Simulation summary

HSE06 gives intermetallic Ba6Sr2CaZn3 [Cmm2] a computed E_gap of 0.00 eV. HISS predicts that Ba4PdPt3Te4 [C2] has an average volume per atom of 29.0 A^3/atom.